Computed values

With r2SCAN+rVV10, we obtain for one He atom in vitreous MgSiO3 (at one cell's bottleneck, in a ring of 2 Mg, 3 Si and 5 O atoms, centred 1.82 Å from the nearest atom of the undisturbed glass, closest contact He to Mg 1.88 Å, at the transition state) (remark: a learned potential made the glass) a guest harm. vib. freq. (highest, glass fixed) of 590 cm^-1 and a guest harm. vib. freq. (2nd highest, glass fixed) of 540 cm^-1. Calculations on silicon on the aluminum site near the interface of a-Al2O3 on a-SiO2 (4.9 Å deep in the a-Al2O3 layer measured from interface 2, bonded to 5 O) with HSE06 (remark: one site in one model; this method missed its lab check) yield an isotropic 17O hyperfine parameter at the most spin-polarized atom in charge state +2 of -48.0 MHz.